compound & system & theory & remark & result \\
\hline
single-silanol-terminated (101) surface of α-cristobalite SiO$_{2}$ with a hydroxyl density of 4.9 nm⁻² & etch step (*O)3Hf(OH) + HF(g) → (*O)3HfF + H2O(g) (HF replacing OH; Hf in place of the reacting Si atom), 1.63 nm² supercell & r2SCAN+rVV10 & a lower adsorbed state, with the proton already passed, may exist & ΔE$_{ZPE}$ of adsorption into the pre-reaction state 0.1 eV \\
otherwise hydrogen-covered silicon (110) surface & reaction SnCl2(g) → SnCl2* (addition to dangling bonds; the Sn atom bridges the two sites) at two bonded surface atoms (bare Si and bare Si), surface cell area 1.25 nm² & r2SCAN+rVV10 & one of the step's bonds has already formed & ZPE(adsorbed state before reaction) − ZPE(separated reactants) 0.02 eV \\
non-crystalline HfO$_{2}$ with an adsorbate-free surface & reaction HfCl4 → HfCl3* + Cl* (dissociative adsorption), 1.19 nm² surface cell & r2SCAN+rVV10 & includes a rearrangement of the surface; one patch of a glass that a learned potential made & change in zero-point energy upon adsorption, before any reaction 0.03 eV \\